| Crystal | Space group | Theory | Result | experimental value |
|---|---|---|---|---|
| AlB2-type UB2 | - | r2SCAN | formation energy per atom -0.60 eV per atom | formation enthalpy -39.3 kcal/mol (298 K) |
| InCrS3 | R3c | r2SCAN+rVV10 | maximum local magnetic moment 2.72 Bohr magnetons; saturation magnetization 0.00 T; ferromagnetic stabilization energy relative to the lowest competing magnetic order -1 meV per magnetic atom | - |
| In2Ba3N4 | C2/c | r2SCAN | formation energy per atom -0.45 eV per atom | - |
| Zn5MgO6 | Cmmm | HSE06 | calculated band-gap energy 2.96 eV | - |
| Bi7PdNa8Sb2 | P4/mmm | r2SCAN+rVV10 | lowest of the three principal plasma energies 1.63 eV; total solar absorptance of a smooth, flat surface 30 %; plasmonic figure of merit −ε′/ε″ at 633 nm 2.32; reflectance (633 nm) 68 %; visible light transmittance of a film 10 nm thick 59 %; polarization-dependent reflectance difference (633 nm) 65 points | - |
| Mg6SbAsN2 | P4/mmm | HSE06 | volume 15.6 A^3/atom | - |
| Pt3RhCsP2 | P4/nmm | r2SCAN | density 10.24 g/cc; ΔE vs. competing phases 35 meV per atom; cohesive energy (E_coh) 4.88 eV per atom; total DOS at the Fermi energy 0.27 per eV per atom | - |
| HgPd3CsS2 | R-3m | r2SCAN | density 6.26 g/cc; ΔE vs. competing phases 53 meV per atom; cohesive energy (E_coh) 3.36 eV per atom; total DOS at the Fermi energy 0.29 per eV per atom | - |
| cubic perovskite WSrO3 | - | PBEsol | calculated band-gap energy 0.00 eV | - |
| AgLuTe2 | P3m1 | r2SCAN+rVV10 | frequency of the softest optical mode at the Brillouin-zone center 53 cm-1; highest phonon frequency 176 cm-1 | - |
| Hg2GeSe4 | I-4 | Boltzmann equation in r2SCAN+rVV10 | r2SCAN BTE lattice thermal conductivity at room temperature, averaged over x, y and z 1.09 W/(m K); minimum over directions of the lattice thermal conductivity κ_l at room temperature from r2SCAN Boltzmann transport 0.89 W/(m K); off-diagonal share of the phonon thermal conductivity at room temperature (r2SCAN including dispersion interactions) 7 %; mean phonon Γ/ω (r2SCAN+vdW, 300 K) 3.7 %; lattice thermal conductivity anisotropy ratio κ_max/κ_min at room temperature (BTE, r2SCAN) 1.33 | - |
| IrTaSi | Pnma | r2SCAN | density 15.14 g/cc; ΔE vs. competing phases -172 meV per atom; cohesive energy (E_coh) 7.46 eV per atom; total DOS at the Fermi energy 0.17 per eV per atom | - |
| KLi5Se3 | Amm2 | r2SCAN+rVV10 | static relative permittivity 7.4 | - |
| ZnMg3O4 | P4/mmm | r2SCAN | formation energy per atom -2.62 eV per atom | - |
| BiNaCs2Cl6 | P-3m1 | r2SCAN+rVV10 | magnetic moment 0.00 μB per atom | - |
| MgCaGeO4 | Pnma | r2SCAN | volume 12.8 A^3/atom | - |